Cs₃RbSn₄Bi₄ (No. 8) | DFT (r2SCAN) | mean interatomic distance between cesium and its 16 nearest neighbouring atoms: 4.394 Å | mean interatomic distance between rubidium and its 16 nearest neighbouring atoms: 4.363 Å